Formula & Space group & Case & Method & Remark & Result \\
\hline
4H-silicon carbide & P6$_{3}$mc, #186 & vanadium at the Si position adjacent to a missing C atom, global-minimum configuration found for each charge state & HSE06 hybrid DFT & not checked against measurements & lowest eigenvalue of the elastic dipole tensor in charge state +1, with the Fermi level at the VBM (positive for lattice expansion) -4.2 eV; second-largest principal value of the elastic dipole tensor P$_{ij}$ at q = +1 with the Fermi level at the valence band edge (positive sign for expansion) 2.7 eV; most positive principal value of the elastic dipole tensor for charge state +1, Fermi level pinned at the VBM (positive for an expansive defect) 2.7 eV \\
ZrSiO4 & I41/amd & F on O's site next to Y on Zr's site, in its lowest form at each charge & HSEsol & not checked against measurements & lowest principal elastic dipole moment at charge 0 (positive sign: defect expands the lattice) 9.7 eV; middle principal value of the elastic dipole tensor P$_{ij}$ at q = 0 (positive = expands the crystal) 11.1 eV; largest principal value of the elastic dipole tensor in charge state 0 (positive for lattice expansion) 14.6 eV \\
diamond cubic silicon & Fd$\bar{3}$m, #227 & nearest-neighbor Au$_{\mathrm{Si}}$–Fe$_{\mathrm{i}}$ pair, global-minimum configuration found for each charge state & HSE06 hybrid DFT & the spin is unsure & lowest eigenvalue of the elastic dipole tensor in charge state +1, with the Fermi level at the VBM (positive for lattice expansion) -0.1 eV; second-largest principal value of the elastic dipole tensor P$_{ij}$ at q = +1 with the Fermi level at the valence band edge (positive sign for expansion) 2.9 eV; most positive principal value of the elastic dipole tensor for charge state +1, Fermi level pinned at the VBM (positive for an expansive defect) 13.1 eV \\
wurtzite aluminum nitride & - & nearest-neighbor O$_{\mathrm{N}}$–S$_{\mathrm{N}}$ pair, global-minimum configuration found for each charge state & DD-r²SCAN & not checked against measurements & lowest principal elastic dipole moment at charge 0 (positive sign: defect expands the lattice) 17.4 eV; middle principal value of the elastic dipole tensor P$_{ij}$ at q = 0 (positive = expands the crystal) 19.7 eV; largest principal value of the elastic dipole tensor in charge state 0 (positive for lattice expansion) 31.8 eV \\